{"compound": "ScZr7Al6", "space_group": "P-6m2", "method": "r²SCAN", "magnetization M [μB per atom]": 0.00}
{"compound": "SrSc₇Se₄S₄", "space_group": "Pmmm", "method": "r²SCAN", "magnetization M [μB per atom]": 0.00}
{"compound": "ZnGeMoO6", "space_group": "P-421m", "system": "(001) surface", "method": "the study of adsorption in HSE06+D4 (starting from r2SCAN's structures)", "HSE06-D4 adsorption energy of OH [eV]": 2.86}
{"compound": "CdSiAs₂ (cadmium silicon arsenide)", "space_group": "Pna2₁", "method": "r²SCAN", "B0 [GPa]": 68}
{"compound": "Ta₄PtZn₂(224̄1) surface", "space_group": "P6/mmm", "method": "r²SCAN", "E_vac − EF [eV]": 4.30}
{"compound": "HgCd₃TeSe₃", "space_group": "R3m", "method": "r2SCAN+rVV10", "G [GPa]": 14, "Young's modulus of elasticity [GPa]": 37}
{"compound": "Sc₃Zr₂Ni₅Sn₅", "space_group": "Imm2", "method": "r²SCAN", "magnetization M [μB per atom]": 0.00}
{"compound": "NaCa₂LaFe₂O₆(TeO₃)", "space_group": "P2₁", "method": "r²SCAN", "V/N [Å3/atom]": 14.0}
{"compound": "LaLuSi2Se6", "space_group": "R3", "method": "r²SCAN", "E_form [eV atom⁻¹]": -1.30}
{"compound": "MnMoN₂(0001) surface", "space_group": "P6₃/mmc", "method": "r²SCAN", "surface energy σ [J/m²]": 1.78}
{"compound": "CaLaAlGeN4", "space_group": "P21", "method": "HSE", "E_form [eV atom⁻¹]": -0.99}
{"compound": "CeGeO4", "space_group": "I41/a", "method": "r²SCAN", "V/N [Å3/atom]": 12.1}
{"compound": "CsAsF₆ (cesium hexafluoroarsenate)", "space_group": "R3̄m", "method": "r²SCAN", "B0 [GPa]": 16}
{"compound": "BiMgAsIBr", "space_group": "R3m", "method": "HSE06+D3", "calculated direct band gap [eV]": 1.46, "calculated band gap with SOC [eV]": 1.09, "density ρ [g/cc]": 5.82, "E_compound − E_competing phases [meV atom⁻¹]": 103}
{"compound": "LiRh2O4", "space_group": "P2/m", "method": "r2SCANh", "remark": "the magnetic order is undecided", "max. atomic moment [μ_B]": 0.38, "magnetic polarization J [T]": 0.00}
{"compound": "yttrium hafnate pyrochlore(331) surface", "method": "r²SCAN", "surface energy σ [J/m²]": 1.30}
{"compound": "SrAl₄O₇ (strontium dialuminate)", "space_group": "C2/c", "method": "HSE", "calculated bandgap energy [eV]": 5.55, "experiment": "SrAl4O7 (C2/c): optical gap = 5.11 eV (powder, doped with 15% Dy3+, combustion synthesis, UV absorption)"}
{"compound": "La₄Ni₁₇Ru₃", "space_group": "P6̄2m", "method": "r²SCAN", "remark": "the magnetic order is undecided", "max. atomic moment [μ_B]": 0.81, "magnetic polarization J [T]": 0.31, "unsigned degree of spin polarisation at EF [%]": 39, "energy advantage of parallel spin alignment over the best alternative arrangement [meV per magnetic atom]": 1}
{"compound": "Pb₂GaNbO₆", "space_group": "R3", "method": "r²SCAN", "magnetization M [μB per atom]": 0.00}
{"compound": "LiVO(P₂O₇)", "space_group": "P2₁/c", "method": "r²SCAN", "G [GPa]": 20, "Young's modulus of elasticity [GPa]": 46}
{"compound": "AsS₃", "space_group": "I2₁3", "method": "r2SCAN+rVV10", "E_form [eV atom⁻¹]": 0.05}
{"compound": "Ca₈Ta₁₆O₃₁", "space_group": "Pm", "method": "HSE", "calculated band gap with SOC [eV]": 1.69}
{"compound": "Mg₂HfSn₂Se₈", "space_group": "C2/m", "method": "r2SCAN+rVV10", "B0 [GPa]": 42}
{"compound": "ZnBeS₂", "space_group": "Pmn2₁", "method": "r²SCAN", "E_form [eV atom⁻¹]": -1.08}